* aqueous cleavage of the Si-Si bond of Si(SiH3)(PH2)(OH)-SiH3 (a cluster model of silicon with phosphorus) by OH⁻, 3 further explicit waters, etchant at 1 mol/L, associative path: ωB97M-V/C-PCM//B3LYP-D4 (remark: this method missed its lab check) ΔG‡(25 °C, largest rise from reactants or any earlier minimum) 54.4 kJ/mol, lg(k/s⁻¹) per bond from Eyring theory at 25 °C and c(etchant) = 1 mol/L 3.3
* gaseous SnMe(OMe)2, name: dimethoxo(methyl)tin: binary-encounter-Bethe (BEB) theory on Hartree-Fock orbitals with an ωB97M-V threshold (remark: not checked against measurements) total EI cross section (50 eV) 14.0 Å², total EI cross section (70 eV) 15.0 Å², total EI cross section (100 eV) 14.8 Å², total EI cross section (200 eV) 11.9 Å², total EI cross section (500 eV) 7.06 Å², total EI cross section (1000 eV) 4.30 Å²
* Hf$_{5}$Ir$_{3}$ (P6$_{3}$/mcm), r2SCAN structure: HSE06 + Boltzmann transport with a constant mean free path (remark: the same calculation in r2SCAN missed its lab check; so anisotropic that a polycrystal's value can lie far from the mean) apparent carrier concentration from the magnitude of the mean Hall coefficient at 295 K 0.861 ×10²² cm⁻³, μ$_{H}$(295 K) per nm of mean free path 3.18 cm2/V·s
* bare NiSi(010), in the setting Pnma, whose b is the shortest axis, surface Si atom (bonded to 4 Ni and Si, and to Si of the adsorbate; 0.1 Å above the adsorbate-free surface's top heavy atom) beside reacted SiBr4 (split into Br3Si (on Ni and Si) and Br (on Si)), coverage 0.89 per nm²: r²SCAN on r²SCAN+rVV10 geometries (remark: the thin slab distorts; the surface is metastable, as it has a lower form; other products may be lower) Bader charge on Si in the ground state 0.46 e, final-state Bader charge of Si, including the core-hole charge -0.67 e
* Cl–H bond scission in adsorbed HCl on Mo(110) with a Cl precoverage of 8.9 × 10^14 cm⁻², 1.12 nm² cell: rev-vdW-DF2 (remark: this method missed its lab check on clean surfaces' barriers; the layer rearranges into a higher form than its reference, and a lower one may exist; the barrier may be too high, as the path starts above the reactants' lowest state) E$_{a}$,rev (from separately adsorbed products) 1.39 eV
* amorphous MoO3 with 4.1 OH per nm² (a model of molybdenum's native oxide), reaction C6H6N* + H* → aniline at a full inhibitor layer of aniline (bound by aniline + OH* → C6H6N* + H2O; 2.7 per nm²), 1.46 nm² cell: HSE06-D3(BJ)//r²SCAN+rVV10 (remark: r2SCAN+rVV10 missed its lab check on layers' densities and losses; from a constrained structure, not a true saddle; one patch of a glass that a learned potential made) reaction barrier 0.93 eV
* atomic H adlayer on N/Ti-terminated TiN(100), 1.07 nm² cell: rev-vdW-DF2 electron work function at a surface coverage of 0.9 nm⁻² 3.69 eV, average Bader charge per adsorbate at a coverage of 0.9 nm⁻² -0.50 e, electron work function at a surface coverage of 3.7 nm⁻² 3.84 eV, average Bader charge per adsorbate at a coverage of 3.7 nm⁻² -0.06 e, electron work function at a surface coverage of 5.6 nm⁻² 4.14 eV, average Bader charge per adsorbate at a coverage of 5.6 nm⁻² -0.05 e
* GaSb (F-43m), Lomer edge dislocation, Burgers vector 1/2⟨110⟩, line along ⟨110⟩, glide plane (001), core structure: 5/7 ring, dipole array with cores 22 Å apart: dielectric-dependent r²SCAN hybrid on r²SCAN geometries (remark: not checked against measurements; the cell has little or no gap, so it may not be converged; an electronic state is unsure; the crystal between the cell's cores is strongly sheared) total dislocation energy per unit length, core plus elastic, averaged over the Ga and Sb cores 0.861 eV/Å
* amorphous Ga-Zn-O with Ga:Zn = 2:1, Zn atom (neighbours O at 1.90, 1.90 and 1.94 Å; nearest metal Zn at 2.97 Å; 2.58 Å from the defect) at an O vacancy (charge +2; the missing O was bonded to 2 Ga and 1 Zn; nearest metals Zn at 2.6 Å, Ga at 2.9 Å, Ga at 3.0 Å, Ga at 3.1 Å and Ga at 3.2 Å): DFT-r2SCAN (remark: such values missed their lab check; a learned potential made the glass) electric quadrupole interaction constant C_Q(⁶⁷Zn) 46.8 MHz, electric-field-gradient (EFG) asymmetry η 0.09
* a-InGaZnO (In:Ga:Zn = 1:1:4), O atom (bonded to 1 Ga and 3 Zn; 2.95 Å from the defect) at an O vacancy holding one H (charge +1; as H on metal; the missing O was bonded to 4 Zn; nearest metals Zn at 2.0 Å, Zn at 2.0 Å, Zn at 2.0 Å, Zn at 3.0 Å and Zn at 3.4 Å): LAK on r²SCAN geometries (remark: such values missed their lab check; a learned potential made the glass) ¹⁷O C_Q 2.23 MHz
* the gas-phase dissociation RuCl3(NH2) → RuCl2(NH2) + Cl: B2GP-PLYP-D3(BJ)//ωB97X-D3(BJ) (remark: not checked against measurements) BDE(0 K) 2.79 eV
* bare Rh(111), C atom (in C5H5; bonded to H and 2 C, and to Rh of the surface; one of 5 alike) of reacted MgCp2 (split into C5H5Mg (on Rh) and C5H5 (on Rh)), coverage 1.01 per nm²: r²SCAN+rVV10 (remark: other products may be lower) C–H bond length 1.08 Å, minimum bond distance r$_{min}$(C–C) 1.43 Å, longest C–C bond length 1.47 Å, interatomic distance of the C-Rh bond (adsorbate to substrate) 2.17 Å, height h above the top non-H atom of the adsorbate-free slab 2.2 Å
* Si2ON2 (Cmc21), interstitial Al: r²SCAN with HSE06 band edges (remark: a lower state may be missing; the guest may have taken a host atom's site; such peaks were too low in GaN) luminescence peak if a centre of charge 0 captures a hole radiatively 2.42 eV
* gas-phase dissociative attachment (e + IrBr(CO)$_{3}$ → CO + IrBr(CO)$_{2}$⁻): ωB97M-V//ωB97X-D3(BJ) (remark: not checked against measurements) 0 K thermochemical limit for the reaction -0.59 eV
* layered hexagonal GaN doped with 8.33 cat% Y, held flat, clamped to the wurtzite phase's (0001) plane at 0% biaxial strain, one quasi-random Ga44Y4N48 cell: DFT-PBEsol (remark: not checked against measurements) lattice parameter a 3.236 Å, lattice constant c 5.122 Å
* (101) face of alpha-cristobalite SiO$_{2}$ with 2.4 O-bound trimethylsilyl groups and 2.4 OH groups per square nanometre, surface C atom (bonded to 3 H, and to C of the adsorbate; 0.1 Å below the adsorbate-free surface's top heavy atom) beside reacted MeCHO (turned into C3H7O (with CH3 from the slab, on Si)), coverage 0.61 per nm²: r²SCAN on r²SCAN+rVV10 geometries (remark: one of several forms of this termination; other products may be lower) Bader charge on C in the ground state -0.01 e, final-state Bader charge of C, including the core-hole charge -1.09 e
* Ir (Fm$\bar{3}$m), Cu diffusing by the vacancy mechanism, on Ir's site, paired with a vacancy of Ir: PBEsol on r²SCAN geometries (remark: the same calculation in r2SCAN missed its lab check on differences between solutes) E$_{a}$ for diffusion, equilibrium c$_{v}$ 4.31 eV, activation energy of diffusion at a fixed vacancy concentration 2.47 eV
* amorphous In-Ga oxide (In:Ga = 1:2), O atom (bonded to 3 In; to 3 In and 1 Ga without the defect; 3.22 Å from the defect) at interstitial H (charge -1; as a hydroxyl; nearest metals Ga at 2.5 Å, In at 2.6 Å, Ga at 2.7 Å, In at 2.7 Å and In at 3.5 Å): DFT-r2SCAN (remark: such values missed their lab check; a learned potential made the glass; metals trap two of the electrons, and in HSE06 such forms are almost never as stable as charge +1; includes a lasting rearrangement of the glass) ¹⁷O C_Q 3.29 MHz, electric-field-gradient (EFG) asymmetry η 0.32
* dissociative ionization of gaseous Mn(OH) by electron impact yielding Mn⁺ + OH + 2 e⁻: ωB97M-V//ωB97X-D3(BJ) (remark: not checked against measurements) 0 K thermochemical limit for the reaction 10.66 eV
* isolated Rh adatom on F-covered Si(111) (F bound 1:1 to the top-layer Si atoms): r²SCAN+rVV10 (remark: this method missed its lab check on barriers; it lies within the top layers, so is no ordinary adatom; may depend on the cell and k-mesh; an idealized termination) adatom migration barrier for hopping in the most favorable direction 1.732 eV
* gas-phase dissociation HfCl4(SMe2) → HfCl4 + Me2S: PBE0-D3(BJ)//ωB97X-D3(BJ) (remark: not checked against measurements) BDE(0 K) 0.81 eV
* reaction Ru(dmbd)(CO)* → Ru(CO)* + dmbd* on Al-terminated RuAl(100), dmbd: 2,3-dimethylbutadiene: harmonic transition-state theory on r²SCAN+rVV10//rev-vdW-DF2 (remark: the same calculation in rev-vdW-DF2 missed its lab check on barriers; a much lower path may exist; only an estimate, as no saddle converged) log10(k$_{f}$/s⁻¹) at 200 °C -5.8, log10(k$_{f}$/s⁻¹) at 300 °C -2.4, log10(k$_{f}$/s⁻¹) at 400 °C 0.0, log₁₀(k_−1/s⁻¹), reverse step, per site with θ = 1 for each reacting adsorbate, T = 300 °C 8.4
* 4H-SiC (P6$_{3}$mc), Re on the Si site ($\mathrm{Re_{Si}}$), on the quasi-cubic site of Si, net spin 2 μB at charge +1 and 1 μB at charge 0: DFT-r2SCAN (remark: this method missed its lab check) (0/+1) defect level above the top of the valence band 1.68 eV, (0/+1) defect level below the bottom of the conduction band 0.92 eV
* TiSi (Pnma), interstitial O, another low site, O next to 4 Ti and 2 Si, 1.91 Å from the nearest ideal Ti site: DFT-r2SCAN minimum O-Ti distance 1.98 Å, minimum O-Si distance 2.45 Å